DFT results

Formula & Symmetry & Method & V$_{zz}$(Ni) [×10²¹ V/m²] & Electric field gradient asymmetry η at the nickel nucleus & Magnitude of e²qQ/h at the Ni site [MHz] & Highest NQR transition frequency for Ni [MHz] & V$_{zz}$(Rh) [×10²¹ V/m²] & Electric field gradient asymmetry η at the rhodium nucleus \\
\hline
NiRh2Ir & I4/mmm & r²SCAN & -3.94 & 0.01 & 15.4 & 7.71 & 0.87 & 0.16 \\